{"formula": "In5BiSe", "sg": "P321", "xc": "r²SCAN+rVV10", "density [g/cm³]": 7.01, "energy above competing phases [meV/atom]": 84, "cohesive energy [eV/atom]": 2.75, "states at Fermi level [per eV per atom]": 0.35}
{"formula": "CsBaYAl2V8Si14O46", "sg": "P1", "xc": "r²SCAN+U+rVV10", "density [g/cm³]": 2.46, "energy above competing phases [meV/atom]": 90}